| crystal | space group | case | theory | remark | result |
|---|---|---|---|---|---|
| Ag9ZnAl2 | P4/mmm | - | DFT-HSE06 | - | density of states within about 0.4 eV of the Fermi level 0.252 states/eV per atom |
| InAl3P4 | Cm | (010) surface, 7.9 Å film | r2SCAN+D4 | - | surface energy 0.94 J/m² |
| (11$\bar{2}$0) Ni$_2$Ru$_5$ surface | R$\bar{3}$m, no. 166 | t$_{film}$ = 6.6 Å | DFT-r2SCAN | - | mean distance to the nearest neighbour 2.484 Å; distance between the film's outermost nuclei 5.106 Å; shortest distance between two atoms 2.382 Å |
| Y2Lu2As2SbBi | P2/m | - | PET-OMat-S (machine-learned potential) | - | energy of formation -1.20 eV per atom |
| PtNb2S4Se2 | C2/m | - | HSEsol | - | density of states within about 0.4 eV of the Fermi level 0.120 states/eV per atom |
| B19 VPt | Pmma | (001) surface, 19.0 Å film | DFT-r2SCAN | - | surface energy 2.13 J/m² |
| Au8Ag2InSn | C2/m | - | rSCAN | - | density of states within about 0.4 eV of the Fermi level 0.269 states/eV per atom |
| Zn$_2$Sr$_3$Ba | P4mm, no. 99 | La substitutional on Sr ($\mathrm{La_{Sr}}$) (13-fold site), 1/12 substitution | DFT-PBEsol | doubtful | substitution energy 0.11 eV |
| Li2BaCd2Ge2 | R-3m | - | DFT-r2SCAN | - | density of states within about 0.4 eV of the Fermi level 0.209 states/eV per atom |
| GaIn$_3$Te$_2$Se$_2$ | Pm, no. 6 | 2D sheet, 1 ML | HSE06+D3 | - | cleavage energy 0.17 J/m² |
| In$_2$Rb$_4$S$_5$ | P$\bar{1}$, no. 2 | N substitutional on S ($\mathrm{N_{S}}$) (site 3 of 5), 10% N doping | r2SCAN+rVV10 | - | calculated widest gap near the Fermi level 1.323 eV; calculated gap between filled and empty levels 1.323 eV |
| Ba5V5O14 | P-3m1 | N substituting for O (2-fold site), 1 in 14 | DFT-PBEsol | doubtful | substitution energy 2.81 eV |
| CoLa$_2$MgC | P4/mmm, no. 123 | - | HISS | - | density of states within about 0.4 eV of the Fermi level 0.501 states/eV per atom |
| (010) AlGa$_2$AsTe$_3$ surface | Cm, no. 8 | t$_{film}$ = 10.2 Å | DFT-HSE06 | - | ionization potential 5.28 eV |
| Cd$_3$PbSe$_3$Te | Pmm2, no. 25 | As substitutional on Te ($\mathrm{As_{Te}}$), 1/4 substitution | PET-OMat-S (machine-learned potential) | - | substitution energy 1.15 eV |
| ZnIr2Pd5 | Imma | - | DFT-r2SCAN | - | density 13.98 g/cm³; mean distance to the nearest neighbour 2.700 Å; lattice constant a 7.757 Å; lattice constant b 7.761 Å; lattice constant c 7.751 Å; mean distance from Ir to its 12 nearest neighbours 2.737 Å |
| ZnPt$_5$Ti$_4$ | P4/mmm, no. 123 | - | DFT-r2SCAN | - | volume 15.0 Å³ per atom |
| Cu$_5$Ni | P$\bar{3}$m1, no. 164 | - | PBEsol+DMFT | - | largest lasting moment of a d shell in the paramagnet 0.188 μB; largest instantaneous moment of a d shell 0.997 μB; mass enhancement of the quasiparticles 1.470 |
| BiZnCu | - | Ge substitutional on Bi ($\mathrm{Ge_{Bi}}$) in a sheet, 1/8 substitution | DFT-PBEsol | - | density of states within about 0.4 eV of the Fermi level 0.280 states/eV per atom |
| AlZn$_4$La$_5$ | P4/mmm, no. 123 | - | PET-OMat-S (machine-learned potential) | - | volume 26.8 Å³ per atom |
| Sn$_3$Ge$_4$Si$_5$ | Pm, no. 6 | C substitutional on Ge ($\mathrm{C_{Ge}}$) (next to 2 Ge and 2 Si), 1/8 substitution | DFT-r2SCAN | - | lattice constant a 7.031 Å; lattice constant b 4.024 Å; lattice constant c 9.924 Å; mean distance from the doped site to its 4 nearest neighbours 2.152 Å; change in volume per atom -4.226 % |
| SnGe$_5$Si$_2$ | Pmm2, no. 25 | Pb substitutional on Sn ($\mathrm{Pb_{Sn}}$), 1/4 substitution | r2SCAN+rVV10+SOC | - | calculated gap between filled and empty levels 0.074 eV |
| (110) BiF$_3$ surface | Cmcm, no. 63 | t$_{film}$ = 13.7 Å | HISS+SOC | doubtful: it includes the strain energy of another functional's geometry | surface energy 0.13 J/m² |
| Ir$_3$RhCo$_2$Sr$_3$Ge$_6$ | F222, no. 22 | - | DFT-PBEsol | - | density of states within about 0.4 eV of the Fermi level 0.410 states/eV per atom; energy of mixing from SrRhIrGe2 and SrCoIrGe2 in the I-4m2 structure -1.108 meV/atom |